DFT results

ZrSiO4 [I41/amd, #141]
functional: first-order quasi-harmonic phonons in HSE06 (with r2SCAN's k-mesh correction)
highest thermal expansion in any direction at 300 K by HSE06: 4.1 10⁻⁶/K